Compound, Symmetry, System, Method, Remark, Electrical resistivity in the T → 0 limit [μΩ-cm], Specific residual resistivity of the defects ρ0/c [μΩ cm per % of sites]
elemental tantalum, No. 229, "Cu randomly substituted for Ta, 3.0 defects per 100 lattice sites, static lattice, directionally averaged", PBEsol + Kubo-Greenwood, -, 13.6, 4.5
copper, No. 225, "Ni randomly substituted for Cu, 25.0 defects per 100 lattice sites, static lattice, directionally averaged", r2SCAN + Kubo-Greenwood on PBEsol geometries, -, 14.8, 0.59
ruthenium monoaluminide, No. 221, "Pd randomly substituted for Ru, 24% of Ru sites, equivalent to 11.8 per 100 total lattice sites, no thermal vibrations, isotropic average", PBEsol + Kubo-Greenwood, -, 23.7, 2.0
Ir, Fm-3m, "randomly placed Sn atoms on Ir sites, 12.0 per 100 lattice sites, atoms at rest, averaged over directions", PBEsol + Kubo-Greenwood, -, 57.3, 4.8
elemental ruthenium, No. 194, "Mn randomly substituted for Ru, c = 12.0/100 per lattice site, FM starting guess, static ions, averaged over current directions, 1/ρ = 1/ρ_↑ + 1/ρ_↓", PBEsol + Kubo-Greenwood, "spin mixing could raise it; functionals differ widely on it; some moments ended antiparallel, which may not be the lowest order", 3.3, 0.28
copper dialuminide, No. 140, "Sb randomly substituted for Al, 4% of Al sites, equivalent to 2.9 per 100 total lattice sites, no thermal vibrations, isotropic average", r2SCAN + Kubo-Greenwood on PBEsol geometries, -, 6.0, 2.1
titanium disilicide, No. 70, "Sn randomly substituted for Si, 18% of Si sites, equivalent to 11.9 per 100 total lattice sites, no thermal vibrations, isotropic average", PBEsol + Kubo-Greenwood, "over 15% unsure, as the sampled cells differ; the extrapolation to zero broadening is over 20% unsure", 20.1, 1.7
cobalt disilicide, No. 225, "Cu randomly substituted for Co, 9% of Co sites, equivalent to 2.9 per 100 total lattice sites, no thermal vibrations, isotropic average", r2SCAN + Kubo-Greenwood on PBEsol geometries, the extrapolation to zero broadening is over 20% unsure, 4.8, 1.7
nickel monoaluminide, No. 221, "Ir randomly substituted for Ni, 6% of Ni sites, equivalent to 2.8 per 100 total lattice sites, no thermal vibrations, isotropic average", LDA + Kubo-Greenwood on PBEsol geometries, -, 10.4, 3.7
Co, P63/mmc, "randomly placed interstitial O atoms, 3.1 per 100 lattice sites, begun with parallel moments, atoms at rest, averaged over directions, two spin channels in parallel", LDA + Kubo-Greenwood on PBEsol geometries, not checked against measurements; spin mixing could raise it; functionals differ widely on it, 39.7, 13
Rh, Fm-3m, "randomly placed Zr atoms on Rh sites, 12.0 per 100 lattice sites, atoms at rest, averaged over directions", PBEsol + Kubo-Greenwood, -, 38.3, 3.2
molybdenum, No. 229, "Ar randomly substituted for Mo, 3.0 defects per 100 lattice sites, static lattice, directionally averaged", PBEsol + Kubo-Greenwood, -, 25.7, 8.6